Formula & Space group & Theory & Energy separation between the two highest valence bands [eV] \\
\hline
PdSBr₂ & P-1 & r2SCAN+rVV10 & 0.01 \\
Bi₄CdSe₇ & P-3m1 & r2SCAN+rVV10 & 0.11 \\
Hg₃(AsO₄)₂ & P2₁/c & r2SCAN meta-GGA & 0.00 \\
LaTeO₄Cl & C2/m & r2SCAN meta-GGA & 0.17 \\
Cs₂Ac₂Ti₃O₁₀ & I4/mmm & r2SCAN meta-GGA & 0.00 \\
KMgCl₃ & Pm-3m & r2SCAN meta-GGA & 0.00 \\
Fr₂PoCl₆ & Fm-3m & r2SCAN+rVV10 & 0.45 \\
BaCN₂ & Pnma & r2SCAN meta-GGA & 0.00 \\
cubic antiperovskite Ca₃GeO & - & r2SCAN meta-GGA & 0.00 \\
RaGaAlO₄ & P321 & r2SCAN meta-GGA & 0.00 \\
Rb₃CuO₃ & P-1 & r2SCAN meta-GGA & 0.02 \\
Na₂SrHgSb₂ & Pmc2₁ & r2SCAN+rVV10 & 0.10 \\
C4H5NO2S2 & P212121 & r2SCAN+rVV10 & 0.11 \\
Ba₂Ca(HPO₄)₂(H₂PO₄)₂ & P2₁/c & r2SCAN meta-GGA & 0.00 \\
C₈H₁₀Br₂N₆Zn & P-1 & r2SCAN+rVV10 & 0.01 \\
KLuPo₂ & R-3m & r2SCAN+rVV10 & 0.00 \\
Rb₃RuH₇ & Fmm2 & r2SCAN meta-GGA & 0.00 \\
Al₂Se₃ & P3m1 & r2SCAN+rVV10 & 0.00 \\
Sr₃Si₄ & P4₂/mnm & r2SCAN meta-GGA & 0.00 \\
Li₂Ga₇ & Cm & r2SCAN meta-GGA & 0.03 \\
CsTlInCl₃ & C2/m & r2SCAN+rVV10 & 1.37 \\
TlBiMg2O6 & R3 & r2SCAN meta-GGA & 0.00 \\
SrCa₂ZnF₈ & P2/m & r2SCAN meta-GGA & 0.06 \\
C₁₆H₁₈N₂O₉ & P1 & r2SCAN+rVV10 & 0.40 \\